DFT results

[r2SCAN meta-GGA] Ag₃BO₃ (R32, rhombohedral): density = 6.79 g/cm³, energy above competing phases = 58 meV/atom, cohesive energy = 4.30 eV/atom, states at Fermi level = 0.14 per eV per atom
[r2SCAN meta-GGA] MgTiN₂ (Pnma, orthorhombic): density = 3.64 g/cm³, energy above competing phases = 36 meV/atom, cohesive energy = 5.52 eV/atom
[r2SCAN meta-GGA] VOs (Pm-3m): energy of formation = -0.32 eV per atom
[the study of doping limits (r2SCAN, against HSE06's band edges)] 3R-CuScO₂: n-type doping limit below the conduction-band bottom = 1.68 eV, p-type doping limit above the valence-band top = -0.48 eV